Calculated properties

crystal; space group; case; theory; remark; result
orthorhombic N6OP4(010); Pnnm; 3.4 Å film; r2SCAN+D3(BJ)-ATM; -; electron affinity 4.88 eV
Sc2Ni2Zn; Immm; (010) surface, 5.1 Å film; SevenNet-l3i5 (machine-learned potential); -; surface energy 1.37 J/m²
SiGe; P-6m2; neutral Ge vacancy (site 1 of 3), 36-atom cell, Ge-rich; PBEsol; doubtful; defect formation energy 3.12 eV
V; Fd-3m; -; r2SCAN; -; density of states within about 0.2 eV of the Fermi level 1.428 states/eV per atom
InGa3Al4As8; C2; neutral Al-on-Ga antisite (site 1 of 2), 32-atom cell, from the pure elements; vdW-DF-C09; doubtful: it includes the strain energy of another functional's geometry; defect formation energy -0.35 eV
tetragonal Al5MoTi2; P4/mmm; neutral Mo vacancy, 32-atom cell, from the pure elements; PET-OMat-S (machine-learned potential); -; defect formation energy 0.40 eV
tetragonal Ag2AlGaSe4; I-4; neutral Ag antisite on the Ga site, 32-atom cell, from the pure elements; PET-MAD-S 1.6 (machine-learned potential); -; defect formation energy 2.43 eV
cubic InOY3; Pm-3m; Cd substituting for In, 1 in 8; r2SCAN; -; substitution energy 0.40 eV
scheelite-type BaMoO4(001); I41/a; 9.5 Å film; HISS; -; ionization potential 8.71 eV
tetragonal BaPdSn3(100); I4mm; 9.8 Å film; BEEF-vdW; doubtful; density of states within about 0.2 eV of the Fermi level 0.467 states/eV per atom
orthorhombic In2Te(100); Cmcm; 6.5 Å film; HSE12s; doubtful: it includes the strain energy of another functional's geometry; surface energy 0.23 J/m²
tetragonal AgGeMg2Te4; I-42m; -; OFR2; -; density of states within about 0.4 eV of the Fermi level 0.309 states/eV per atom